First-principles data

Calculations on the gas-phase dissociative electron attachment e⁻ + YHEt2 → YHEt + C2H5⁻ with ωB97M-V//ωB97X-D3(BJ) (remark: not checked against measurements) yield a thermochemical threshold energy at 0 K of 3.15 eV.